HSE06 hybrid DFT predicts that Ag4Zn2SnSiO8 (P1) (-2.4% biaxial strain in the (100) plane) has a calculated smallest direct gap of 1.668 eV, a strain energy per atom of 6.367 meV per atom and an avg. in-plane stress (+ = tension) of -2.776 GPa.